Compound & System & Method & Remark & Segregation energy from a substitutional site in bulk Mo (negative if bound) [eV] \\
\hline
scandium at the Σ13 (510)[001] symmetric tilt boundary of body-centered cubic Mo & substituting on the most open Mo site, one solute atom per 0.76 nm² & r2SCAN & this method missed its lab check & -1.06 \\